DFT results

Crystal  Space group  System  Method  Atomic volume [Å³/atom]
YRu$_{2}$GeSi  No. 107  (001) in-plane biaxial strain of +3%  HSE06  17.5